Simulation summary

a (100)-oriented BeCd4Te5 surface [No. 44] (4.4 Å film) was studied in r2SCAN meta-GGA, where its E_vac − E_VBM equals 5.71 eV.
A neutral Hg-on-Se antisite defect (Hg_Se) in Na2HgSe2 [No. 139] (25-atom cell) was studied in GGA-PBEsol, where its calculated widest DOS gap near the Fermi level EF equals 0.731 eV and its calculated gap between the highest occupied and lowest unoccupied levels equals 0.731 eV.
CaC4O4 (calcium squarate) [No. 141] was studied in HSE06 hybrid DFT, where its calculated widest DOS gap near the Fermi level EF equals 5.542 eV and its calculated gap between the highest occupied and lowest unoccupied levels equals 5.542 eV.
a (010)-oriented Ag2TlAsS4 surface [No. 23] (13.6 Å film) was studied in HISS (remark: doubtful: the cells may differ in a second way, such as a distortion that only some of them made, so their differences needn't come from the stated change), where its E_vac − E_VBM equals 6.29 eV.